Simulation summary

When trigonal InB2N3 (space group P3m1, no. 156) (under uniaxial strain of -3.6% in the [0001] direction, other dimensions fixed) is calculated with TASK, the calculated lowest direct band-gap energy E_dir is 0.815 eV.